Formula	Space group	Functional	Computed band gap [eV]
MgAgPdZn	F-43m	WC	0.0
AuInPd	F-43m	HSE12	0.0